Computed values

At the r2SCAN on HSE06 geometries level, the hydrogen-hydrogen pair (H(i)–H(i)) in zircon-type ZrSiO4 (charge +1, spin 1/2, about C1 symmetry, nucleus: Zr with 8 O at 2.16 to 2.49 Å, with the most spin) (remark: not checked against measurements; this charge is never the stable one) shows a ⁹¹Zr quadrupole coupling constant CQ of -52.4 MHz. According to a collision-limit estimate on ωB97M(2)//PBE0-D3(BJ), the gas-phase reaction [Zn(OMe)2]2 → 2 Zn(OMe)2 (remark: not checked against measurements) has an upper-bound log10 k(p→∞) at 200 °C, with k in s⁻¹ of 0.0, an upper-bound log10 k(p→∞) at 300 °C, with k in s⁻¹ of 3.3 and an upper-bound log10 k(p→∞) at 400 °C, with k in s⁻¹ of 5.6.